Calculated properties

Calculations on a Ba atom occupying a Si lattice site (Ba$_{Si}$) in 4H-silicon carbide (4H polytype, quasicubic silicon site, -2 charge state, defect density 1 × 10²⁰ cm⁻³, without phonon-electron scattering) with PBEsol (partly with r²SCAN force constants) + T-matrix and Boltzmann transport (remark: the same calculation in r2SCAN missed its lab check on dopants that give free carriers; the defect's scattering is probably a little low; from a small supercell, whose images affect the defect strongly) yield an average phonon-defect relaxation rate 1/τ at 2 THz, force-constant change only of 0.90 ns⁻¹, an average phonon-defect relaxation rate 1/τ at 3 THz, force-constant change only of 5.9 ns⁻¹, an average phonon-defect relaxation rate 1/τ at 4 THz, force-constant change only of 49 ns⁻¹, an average phonon-defect relaxation rate 1/τ at 6 THz, force-constant change only of 230 ns⁻¹, an average phonon-defect relaxation rate 1/τ at 8 THz, force-constant change only of 150 ns⁻¹ and an average phonon-defect relaxation rate 1/τ at 12 THz, force-constant change only of 92 ns⁻¹.